First-principles data

G0W0@r2SCAN + r2SCAN+rVV10 relaxation energies predicts that carbon on the molybdenum site in 2H-molybdenum disulfide (remark: a charge may not be stable; not converged with the cell's size; not checked against measurements) has a charge-state transition level (2-/-) referenced to the VBM of 1.21 eV. HISS predicts that platinum in an interstitial position in alpha-quartz silica [P3221] (net spin 1 μB at charge -1 and 0 μB at charge -2, in a metastable form at charge -1) (remark: one charge is never the lowest (negative U); this method missed its lab check) has a charge-state transition level (2-/-) referenced to the VBM of 5.22 eV and a charge-state transition level (2-/-) under the CBM of 3.75 eV. r²SCAN gives oxygen in an interstitial position in gallium nitride (GaN) (net spin 1 μB at charge +1 and 0 μB at charge 0) (remark: the same atoms are lower as another defect; this method missed its lab check) a charge-state transition level (0/+) referenced to the VBM of 0.63 eV and a donor ionization energy (0/+) of 1.73 eV. DD-RSH-CAM predicts that gold on the hafnium site in hafnium oxide (HfO2) [Pca21] (remark: spin-orbit coupling matters here, and is left out; less sure for a partly filled d or f shell) has a charge-state transition level (0/+) referenced to the VBM of 1.68 eV, a donor ionization energy (0/+) of 5.42 eV, an acceptor ionization energy (-/0) of 2.18 eV, a charge-state transition level (-/0) under the CBM of 4.93 eV, a charge-state transition level (2-/-) referenced to the VBM of 3.45 eV and a charge-state transition level (2-/-) under the CBM of 3.66 eV. r2SCAN with HSE06 band edges predicts that tantalum on the boron site in c-boron arsenide (remark: spin-orbit coupling matters here, and is left out; less sure for a partly filled d or f shell; a charge may not be stable) has a charge-state transition level (+/2+) referenced to the VBM of 0.20 eV, a charge-state transition level (+/2+) under the CBM of 1.63 eV, a charge-state transition level (2-/-) referenced to the VBM of 1.82 eV and a charge-state transition level (2-/-) under the CBM of 0.01 eV. r²SCAN predicts that an oxygen divacancy in hafnon (hafnium silicate) (in its lowest form at each charge) (remark: not checked against measurements) has a charge-state transition level (+/2+) referenced to the VBM of 2.50 eV, a ∂(ε(+2/+1) − E_VBM)/∂P of -18 meV/GPa and a ∂(E_CBM − ε(+2/+1))/∂P of 43 meV/GPa. dielectric-dependent range-separated hybrid r2SCAN gives Cu on In's site in free-standing monolayer InSe (remark: the defect holds the carrier little better than the perfect sheet does; such values missed their lab check) a charge-state transition level (+/2+) referenced to the VBM of 0.04 eV, a charge-state transition level (+/2+) under the CBM of 3.14 eV and a defect level ε(+2/+1) with respect to the vacuum level of -6.90 eV. r2SCAN+rVV10 with HSE06 band edges predicts that hydrogen in an interstitial position in 2H-tungsten diselenide (remark: a charge may not be stable; not checked against measurements) has an acceptor ionization energy (-/0) of 1.47 eV and a charge-state transition level (-/0) under the CBM of 0.03 eV. DD-r2SCAN predicts that a complex of hydrogen in an interstitial position and aluminum on the lanthanum site in hexagonal lanthanum oxide (in its lowest form at each charge) (remark: not checked against measurements) has a charge-state transition level (-/+) referenced to the VBM of 4.03 eV, a ∂(ε(+1/-1) − E_VBM)/∂P of -1 meV/GPa and a ∂(E_CBM − ε(+1/-1))/∂P of 4 meV/GPa. DD-RSH-CAM + a hydrogenic model with r2SCAN's band mass predicts that Sb on Ge's site in alpha-GeTe [R3m] (remark: spin-orbit coupling matters here, and is left out; this method missed its lab check) has a charge-state transition level (0/+) referenced to the VBM of 0.55 eV and a donor ionization energy (0/+) of 0.00 eV. G0W0@r2SCAN + r2SCAN relaxation energies predicts that Si on O's site in alpha-Al2O3 [R-3c] (remark: an unsure finite-size correction; the host's gap may be too narrow; not converged with the cell's size; not checked against measurements) has a charge-state transition level (4+/6+) referenced to the VBM of 2.10 eV, a charge-state transition level (3+/4+) referenced to the VBM of 5.09 eV and a charge-state transition level (+/3+) referenced to the VBM of 5.47 eV. HSE06 + a hydrogenic model with r2SCAN's band mass predicts that hydrogen in an interstitial position in indium gallium zinc oxide (ZnInGaO4) [R3m] (remark: a lower state may be missing; the host's gap may be too narrow) has a charge-state transition level (0/+) referenced to the VBM of 3.01 eV and a donor ionization energy (0/+) of 0.03 eV. r2SCAN+rVV10 + SOC predicts that the V_S–V_S vacancy pair (adjacent sites, same plane) in free-standing puckered ML SnS (remark: one charge is never the lowest in HSE06 (negative U); an unsure charge correction; such values missed their lab check) has a charge-state transition level (+/2+) referenced to the VBM of 0.53 eV, a charge-state transition level (+/2+) under the CBM of 1.26 eV and a defect level ε(+2/+1) with respect to the vacuum level of -4.43 eV. DD-RSH-CAM predicts that hafnium on the boron site in boron nitride (BN) [F-43m] (remark: spin-orbit coupling matters here, and is left out; less sure for a partly filled d or f shell; this method missed its lab check) has a charge-state transition level (0/+) referenced to the VBM of 5.61 eV and a donor ionization energy (0/+) of 0.94 eV. HISS gives cadmium on the silicon site in 4H-silicon carbide [P63mc] (on the hexagonal site of Si, net spin 3 μB at charge +1 and 2 μB at charge 0) (remark: this method missed its lab check) a charge-state transition level (0/+) referenced to the VBM of 0.73 eV and a donor ionization energy (0/+) of 2.95 eV. HSE06 gives tungsten in an interstitial position in Al7GaN8 [Cm] (an ordered alloy) (remark: a lower state may be missing; spin-orbit coupling matters here, and is left out; less sure for a partly filled d or f shell; a charge may not be stable; the host's gap may be too narrow; this method missed its lab check) a charge-state transition level (2-/0) referenced to the VBM of 5.09 eV and a charge-state transition level (2-/0) under the CBM of 0.14 eV. dielectric-dependent range-separated hybrid r2SCAN predicts that interstitial O inside the layer in free-standing monolayer 2H-MoSe2 (remark: such values missed their lab check) has a charge-state transition level (0/+) referenced to the VBM of 0.14 eV, a donor ionization energy (0/+) of 2.30 eV and a defect level ε(+1/0) with respect to the vacuum level of -5.85 eV. DD-RSH-CAM gives iron on the aluminum site in AlIn3As4 [P-43m] (an ordered alloy) (remark: spin-orbit coupling matters here, and is left out; less sure for a partly filled d or f shell; this method missed its lab check) an acceptor ionization energy (-/0) of 0.43 eV and a charge-state transition level (-/0) under the CBM of 0.72 eV. HSE06 predicts that iron in an interstitial position in GeAsSe [Pnna] (remark: a lower state may be missing; less sure for a partly filled d or f shell; this method missed its lab check) has a charge-state transition level (+/2+) referenced to the VBM of 1.08 eV, a charge-state transition level (+/2+) under the CBM of 1.23 eV, a charge-state transition level (0/+) referenced to the VBM of 2.04 eV and a donor ionization energy (0/+) of 0.27 eV. PBEsol on r2SCAN geometries predicts that an extra Tl atom in hydrogenated amorphous silicon carbonitride (SiCN:H) with 39% H (mean over cells' lowest sites) (remark: not checked against measurements; the glass is a bond-switching model) has a charge-state transition level (0/+) referenced to the VBM of 2.28 eV. DD-RSH-CAM gives palladium on the gallium site in corundum-type gallium oxide (remark: less sure for a partly filled d or f shell; the host's gap may be too wide) a charge-state transition level (0/+) referenced to the VBM of 3.26 eV, a donor ionization energy (0/+) of 2.65 eV, an acceptor ionization energy (-/0) of 3.60 eV and a charge-state transition level (-/0) under the CBM of 2.31 eV. r2SCAN with HSE06 band edges predicts that molybdenum on the aluminum site in zinc-blende aluminum phosphide (remark: less sure for a partly filled d or f shell) has a charge-state transition level (0/+) referenced to the VBM of 1.62 eV and a donor ionization energy (0/+) of 0.66 eV. HSE06 predicts that Ag on C's site in C [Fd-3m] (remark: less sure for a partly filled d or f shell; the host's gap may be too narrow) has a charge-state transition level (2-/-) referenced to the VBM of 4.41 eV and a charge-state transition level (2-/-) under the CBM of 0.89 eV. rev-vdW-DF2 predicts that Fe on Mo's site in free-standing monolayer 2H-MoTe2 (remark: such values missed their lab check) has a charge-state transition level (2-/-) referenced to the VBM of 1.94 eV, a charge-state transition level (2-/-) under the CBM of -0.83 eV and a defect level ε(-1/-2) with respect to the vacuum level of -3.14 eV.